| crystal | space group | case | theory | remark | result |
|---|---|---|---|---|---|
| rutile TiO2 | P42/mnm | Cu on Ti's site, charge -2, spin 1/2, about C2h symmetry, nucleus: Cu with 6 O at 1.97 to 2.10 Å, part of the defect and with the most spin | HSE06 hybrid DFT | transition-metal guests' couplings missed their lab check; much of the isotropic part may be the PAW potential's error; the orbital term is left out, and may be large | principal ⁶³Cu hyperfine value (smallest in size) -374 MHz; principal ⁶³Cu hyperfine value (middle in size) 377 MHz; principal ⁶³Cu hyperfine value (largest in size) -626 MHz; core-polarization part of the isotropic ⁶³Cu hyperfine coupling -241 MHz |
| a-In-Zn-O (cation ratio In:Zn = 1:3) | - | O atom (bonded to 2 In and 2 Zn; 3.54 Å from the defect) at interstitial H (charge -1; as H on metal; nearest metals Zn at 1.7 Å, In at 1.9 Å, Zn at 2.6 Å, Zn at 2.8 Å and Zn at 3.2 Å) | r2SCAN meta-GGA | not checked against measurements; a learned potential made the glass; usually not the lowest form at this charge; without the cell's charged background, about 0.2 eV higher per unit of positive charge; with the core hole its sign may differ | initial-state O 1s binding-energy shift (relative to its element's mean in the defect-free film) -0.04 eV; initial-state O 1s binding-energy shift (relative to the same atom without the defect) -0.03 eV |
| AlN | P6₃mc | aluminum vacancy at the mixed (a+c) threading dislocation, b = (1/3)⟨11-23⟩, u = [0001], gliding on (11̄00), lowest-energy core of those found, linear defect density 1/(10.0 Å) | r2SCAN meta-GGA | this method missed its lab check in Si; the core shifts or is rebuilt, so it depends on the defects' spacing; may not be converged with the cell's size | binding energy to the dislocation (positive if they attract, Fermi level 0.9 eV above the valence band) 6.43 eV; binding energy to the dislocation (positive if they attract, Fermi level 3.58 eV above the valence band) 4.53 eV |
| the gas-phase dissociative electron attachment e⁻ + MgMeCl → MgMe + Cl⁻ | - | - | ωB97M-V//ωB97X-D3(BJ) | not checked against measurements | thermochemical threshold energy at 0 K 1.38 eV |